DFT results

DFT (LDA) predicts that La2GaScO6 [P4/mmm] (20 GPa) has a relative volume change of -8.114 %.
DFT (PBE) gives Ti2Ir3Pt3B2 [P4mm] (at 3 GPa) a relative volume change of -1.663 %.
PBE+D3(BJ) predicts that Mo4S7Se [P3m1] (at 4 GPa) has a relative volume change of -5.798 %.
DFT (PBEsol) predicts that ordered Hf0.5Zr0.5O2 [Pc] (7.5 GPa) has a relative volume change of -4.586 %.
DFT (r2SCAN) gives RuCo2NiSi8 [R3m] (2.5 GPa) a relative volume change of -1.273 %.
DFT (r2SCAN) gives Fe3SO6 [R3] (10 GPa) a relative volume change of -12.07 %.
DFT (PBEsol) gives Ge6O [P-31m] (20 GPa) a relative volume change of -15.89 %.
DFT (PBEsol) gives B11 TiAg (6 GPa) a relative volume change of -4.350 %.
DFT (PBE) gives CaGa2 [P63/mmc] (2 GPa) a relative volume change of -3.840 %.
DFT (PBE) gives KTi2TaO6 [P4mm] (10 GPa) (remark: not the ground state) a relative volume change of -16.63 %.
DFT (PBEsol) gives MgCdSn2O6 [R3] (10 GPa) a relative volume change of -6.084 %.
DFT (r2SCAN) gives In2GaAlS6 [P-6m2] (at 2 GPa) a relative volume change of -2.206 %.
DFT (PBE) gives ordered CdSe0.5Te0.5 [P-6m2] (6 GPa) a relative volume change of -8.782 %.
DFT (PBE) gives GeSi5 [P3m1] (1 GPa) a relative volume change of -1.151 %.
DFT (PBE) gives TaCrC2 [P-6m2] (10 GPa) a relative volume change of -3.694 %.
DFT (PBE) gives CdS [P63mc] (at 3 GPa) a relative volume change of -4.887 %.
DFT (r2SCAN) predicts that PtCu6 [R-3m] (at 5 GPa) has a relative volume change of -2.654 %.
DFT (PBEsol) gives wurtzite germanium carbide [P63mc] (4.5 GPa) a relative volume change of -2.274 %.
DFT (PBE) predicts that In2GaAlN4 [P3m1] (9 GPa) has a relative volume change of -5.374 %.
DFT (PBEsol) gives CsTlNb2O7 [P4/mmm] (8 GPa) a relative volume change of -8.303 %.
DFT (PBEsol) predicts that SrFeNO2 [P4/mmm] (7.5 GPa) has a relative volume change of -4.283 %.
PBE+D3(BJ) gives AlB7N8 [P-6m2] (1.5 GPa) a relative volume change of -4.593 %.
DFT (r2SCAN) predicts that CdIn2GeO6 [P-6m2] (at 2.5 GPa) has a relative volume change of -1.920 %.
DFT (PBEsol) predicts that LaYAl2O6 [I-42m] (16 GPa) has a relative volume change of -6.506 %.